Calculations on MnPt5 [Cmmm] with DFT-HSE06 yield a formation energy from the elements of -0.4 eV/atom. With DFT-r2SCAN, we obtain for Mg4SiGeO8 [I-4] a formation energy from the elements of -2.8 eV/atom. Calculations on monoclinic SbGa3N3As [Cm] with DFT-r2SCAN yield a formation energy from the elements of 0.1 eV/atom. Calculations on trigonal InGeS3 [P-31m] with r2SCAN+rVV10 yield a formation energy from the elements of -0.6 eV/atom. With MACE-MPA-0 (machine-learned potential), we obtain for triclinic Cd4Al3GaAs4O4 [P1] a formation energy from the elements of -0.9 eV/atom. With RPA@r2SCAN, we obtain for orthorhombic W2IrRu [Cmmm] a formation energy from the elements of -0.1 eV/atom. With BLYP, we obtain for orthorhombic SrMgAuSiGe [C2221] (remark: doubtful: it includes the strain energy of another functional's geometry) a formation energy from the elements of -0.5 eV/atom. With DFT-HSE06, we obtain for ZrNbSi2O7 [C2] (remark: doubtful: it includes the strain energy of another functional's geometry) a formation energy from the elements of -2.7 eV/atom. Calculations on zeta′-Au5Sn with DFT-r2SCAN yield a formation energy from the elements of 0.0 eV/atom. When it is measured, the formation enthalpy is -0.0601 eV/atom (ζ′, hcp). Calculations on orthorhombic Ba2SnS4 [Ama2] with r2SCAN+SOC yield a formation energy from the elements of -1.7 eV/atom. With r2SCAN+D3(BJ)-ATM, we obtain for monoclinic CdMgZnS3 [Cc] (remark: doubtful: it includes the strain energy of another functional's geometry) a formation energy from the elements of -1.2 eV/atom. Calculations on rhombohedral Sc4SSe3Te2 [R3m] with optB86b-vdW (remark: doubtful: it includes the strain energy of another functional's geometry) yield a formation energy from the elements of -1.6 eV/atom. With DFT (LDA), we obtain for SnCdSe2 [Pmmn] a formation energy from the elements of -0.3 eV/atom. With PET-MAD-S 1.6 (machine-learned potential), we obtain for CsBa2F5 [I4/mmm] a formation energy from the elements of -3.7 eV/atom. Calculations on orthorhombic NaBiZr2O6 [Imm2] with DFT-PBEsol yield a formation energy from the elements of -2.6 eV/atom. With DFT-r2SCAN, we obtain for cubic TiAl3 a formation energy from the elements of -0.4 eV/atom. Experiment gives TiAl3 (I4/mmm) a formation enthalpy of -34 kcal/mol. Calculations on Ga2AlNP2 [I-4m2] with r2SCAN+rVV10 yield a formation energy from the elements of -0.5 eV/atom. Calculations on orthorhombic YScB4 [Immm] with DFT-r2SCAN yield a formation energy from the elements of -0.7 eV/atom. With DFT-HSE06, we obtain for tetragonal Sr2CaZn [P4mm] (remark: doubtful: it includes the strain energy of another functional's geometry) a formation energy from the elements of 0.0 eV/atom. With r2SCAN+SOC, we obtain for rhombohedral Y2LuAlS6 [R3] a formation energy from the elements of -2.1 eV/atom. Calculations on Sn2AsSe [R-3m] with SCAN+rVV10 yield a formation energy from the elements of -0.2 eV/atom. With DFT-r2SCAN, we obtain for triclinic MgCdSi2Sb3P [P1] a formation energy from the elements of -0.1 eV/atom. With r2SCAN+SOC, we obtain for Ti3AlCN MAX phase [P-3m1] a formation energy from the elements of -1.2 eV/atom. Calculations on tetragonal AgSbSn2 [P4/mmm] with SCAN+rVV10 (remark: doubtful: it includes the strain energy of another functional's geometry) yield a formation energy from the elements of 0.2 eV/atom. Calculations on hexagonal Zr3Pt2RuZn3 [P-62m] with DFT-r2SCAN yield a formation energy from the elements of -0.7 eV/atom. With DFT (LDA), we obtain for rhombohedral ZrTi2B6 [R-3m] (remark: doubtful: it includes the strain energy of another functional's geometry) a formation energy from the elements of -1.1 eV/atom. With DFT-r2SCAN, we obtain for rhombohedral La2CCl [R-3m] a formation energy from the elements of -1.3 eV/atom. With SevenNet-l3i5 (machine-learned potential), we obtain for tetragonal CaAg2Zn2 [I4/mmm] a formation energy from the elements of -0.3 eV/atom. Calculations on tetragonal Cu5SnSb [P4/mmm] with DFT-r2SCAN yield a formation energy from the elements of 0.1 eV/atom. Calculations on tetragonal NbMo5Ir2 [P-4m2] with OFR2 (remark: doubtful: it includes the strain energy of another functional's geometry) yield a formation energy from the elements of -0.2 eV/atom. Calculations on orthorhombic HfV2WN4 [Pmm2] with DFT-HSE06 (remark: doubtful: it includes the strain energy of another functional's geometry) yield a formation energy from the elements of -1.0 eV/atom. With DFT (LDA), we obtain for tetragonal Zn2SnO4 [I-42m] (remark: doubtful: it includes the strain energy of another functional's geometry) a formation energy from the elements of -1.6 eV/atom.